DFT results

Q: What does r2SCAN+rVV10 give for the band of the symmetric C-H stretch of CH3 bonded to O (2 modes per cell) at the reacting site after the step O-H* + Si(nPr)(OMe)3 → O-Si(nPr)(OMe)2* + MeOH on amorphous SiO2 with 4.1 OH per nm² (1.5 nm² cell) (remark: such values missed their lab check in r2SCAN+rVV10; one small patch, and a learned potential made the glass; the product may have lower forms)?
A: The intensity-weighted ⟨ν̃_harm⟩ is 3010 1/cm, the anharmonic wavenumber estimated from a Morse potential is 2880 1/cm and the harmonic frequency with H replaced by D is 2156 1/cm.

Task: estimate the rev-vdW-DF2 result for the band of the wag of SiH2 bonded to Cl and Si (one mode per cell) at the reacting site after the step SiH3Cl(g) → SiH2Cl* + H* (at the two atoms of one dimer (bare Si and bare Si)) on clean Si(001)-(2×1) surface (cell area 2.4 nm²) (remark: the product may have lower forms).
Answer: harmonic vibrational wavenumber ν̃ 756 1/cm